First-principles data

crystal, system, method, remark, result
OH-terminated amorphous SiO₂ (4.1 OH/nm²), "reaction O-H* + O-SbCl2* → (O)2SbCl* + HCl (later ligand exchange; following O-H* + SbCl3 → O-SbCl2* + HCl; the grafted Sb is bonded to one O of the surface), 1.45 nm² supercell", transition-state theory on RPBE//r²SCAN+rVV10, r2SCAN+rVV10 missed its lab check on barriers; one patch of a glass that a learned potential made; this method's largest rise lies between other states, common logarithm of the reaction rate constant over the barrier (s⁻¹) at T = 100 °C 1.1; common logarithm of the reaction rate constant over the barrier (s⁻¹) at T = 200 °C 3.4; common logarithm of the reaction rate constant over the barrier (s⁻¹) at T = 300 °C 4.9; common logarithm of the reaction rate constant over the barrier (s⁻¹) at T = 400 °C 6.0
β-Si₃N₄(0001) terminated with 6.0 NH₂ and 6.0 NH groups per nm², "reaction N-SiH2Cl* + NH3 + NH3 → N-SiH2(NH2)* + NH3·HCl (co-reactant's ligand exchange; following N-H* + SiH2Cl2 → N-SiH2Cl* + HCl; the grafted Si is bonded to one NH of the surface), 1.50 nm² supercell", transition-state theory on r²SCAN+rVV10, this method missed its lab check on barriers; the products lie above the transition state, log10 of the rate constant in s⁻¹ from the adsorbed state at 100 °C 7.4; log10 of the rate constant in s⁻¹ from the adsorbed state at 200 °C 8.4; log10 of the rate constant in s⁻¹ from the adsorbed state at 300 °C 9.0; log10 of the rate constant in s⁻¹ from the adsorbed state at 400 °C 9.5